MgO, Co incorporated on the Mg sublattice (CoMg), charge -1, spin 1, about Oh symmetry, nucleus: Mg with 6 O at 2.01 to 2.11 Å, 4.22 Å from the atom with the most spin, mean of 6 alike; DD-PBE0 on HSE06 geometries; magnesium-25 quadrupole coupling constant eQV_zz/h: -4.45 MHz; site spin magnetisation (Voronoi-cell integration): 0.002 electrons
monoclinic HfO₂, Si–Mg complex (SiHf–MgHf), charge -1, spin 1/2, about C1 symmetry, nucleus: Mg with 6 O at 2.06 to 2.30 Å, part of the defect, 3.1 Å from the atom with the most spin; HSE (remark: this charge is never the stable one); magnesium-25 quadrupole coupling constant eQV_zz/h: 8.84 MHz; EFG asymmetry parameter η: 0.44; site spin magnetisation (Voronoi-cell integration): 0.001 electrons
theta-Al2O3 [C2/m], F on O's site next to Mg on Al's site, charge +1, spin 1/2, on the O site with 3 Al at a mean 1.83 Å and the Al site with 6 O at a mean 1.93 Å, about C1 symmetry, nucleus: Mg with 5 O at 1.93 to 2.10 Å and 1 F at 2.13 Å, part of the defect, 2.1 Å from the atom with the most spin; r2SCAN on HSE06 geometries (remark: HSE06, which gave the structure, may spread the hole too far); magnesium-25 quadrupole coupling constant eQV_zz/h: -11.4 MHz; site spin magnetisation (Voronoi-cell integration): -0.004 electrons